DFT results

When Bi4Re2O13 [P-1] is calculated with r²SCAN, the ε∞ (r2SCAN) is 4.52.
When GeO4Ti [No. 82] is calculated with r²SCAN, the ε∞ (r2SCAN) is 2.64.
We ran r²SCAN on the cesium silver lead chloride Cs2AgPbCl5 [No. 46] and found that its ε∞ (r2SCAN) is 3.10.
When behierite (tantalum borate) is calculated with r²SCAN, the ε∞ (r2SCAN) is 4.78.
When Li2BaSnS4 [I-42m] is calculated with r²SCAN, the ε∞ (r2SCAN) is 4.57.
When HInSSi [No. 31] is calculated with r²SCAN, the ε∞ (r2SCAN) is 5.65.
We ran r²SCAN on the lutetium gold oxide LuAuO2 [No. 166] and found that its ε∞ (r2SCAN) is 5.45.
When MoO3 [R3c] is calculated with r²SCAN, the ε∞ (r2SCAN) is 5.23. When MoO3 (Pnma) is measured, the electronic permittivity is 5.31.
We ran r²SCAN on NaGeBr3 [R3c] and found that its ε∞ (r2SCAN) is 3.80.
We ran r²SCAN on ilmenite-type ZnGeO3 [R-3] and found that its ε∞ (r2SCAN) is 4.01.
When RBBF [No. 167] is calculated with r²SCAN, the ε∞ (r2SCAN) is 2.16.
We ran r²SCAN on the potassium thallium fluoride K3TlF4 [No. 42] and found that its ε∞ (r2SCAN) is 2.43.
We ran r²SCAN on Bi12O20Pb sillenite and found that its ε∞ (r2SCAN) is 5.88.
When rubidium trisulfide [No. 36] is calculated with r²SCAN, the ε∞ (r2SCAN) is 3.66.
When the magnesium mercury zinc sulfide MgHg2ZnS4 [No. 115] is calculated with r²SCAN, the ε∞ (r2SCAN) is 6.28.
When the barium indium iodide Ba3In2I8 [No. 5] is calculated with r²SCAN, the ε∞ (r2SCAN) is 4.54.
When BaHNSr [No. 166] is calculated with r²SCAN, the ε∞ (r2SCAN) is 5.70.
When Ag2CrO4 [Pnma] is calculated with r²SCAN, the ε∞ (r2SCAN) is 6.58.
We ran r²SCAN on barium orthotitanate [No. 42] and found that its ε∞ (r2SCAN) is 4.63.
When Li3Ta2VO9 [P3c1] is calculated with r²SCAN, the ε∞ (r2SCAN) is 5.20.
When barium squarate [No. 88] is calculated with r²SCAN, the ε∞ (r2SCAN) is 3.20.
When ordered Hg0.5Zn0.5Se [No. 115] is calculated with r²SCAN, the ε∞ (r2SCAN) is 9.15.
When O7Si2Tl2 [No. 12] is calculated with r²SCAN, the ε∞ (r2SCAN) is 3.89.
We ran r²SCAN on molybdenum sulfide selenide [No. 186] and found that its ε∞ (r2SCAN) is 13.17.